{"formula": "monoclinic HfO2", "sg": "P21/c, monoclinic", "case": "complex of a substitutional calcium impurity at the hafnium site and a fluorine interstitial, charge -3, atom: Ca with 7 O at 2.23 to 2.47 Å and 1 F at 2.47 Å, part of the defect", "xc": "r²SCAN ΔSCF", "remark": "such values missed their lab check, which had only other elements", "Ca 2p core-level shift with respect to Ca_Hf in the -2 charge state [eV]": 0.20, "initial-state contribution to the Ca 2p core-level shift relative to substitutional Ca on the Hf site in charge state -2 [eV]": 0.21, "core-hole screening contribution to the Ca 2p binding-energy shift with respect to substitutional Ca_Hf with charge -2 [eV]": -0.01}
{"formula": "cubic Y2O3", "case": "complex of a substitutional calcium impurity at the yttrium site and a substitutional fluorine impurity at the oxygen site, charge 0, on the Y site with 6 O at 2.28 Å, atom: Ca with 5 O at 2.29 to 2.36 Å and 1 F at 2.43 Å, part of the defect", "xc": "HSE06 ΔSCF on r²SCAN geometries", "remark": "such values missed their lab check, which had only other elements", "Ca 2p core-level shift with respect to Ca_Y in the -1 charge state [eV]": 0.52}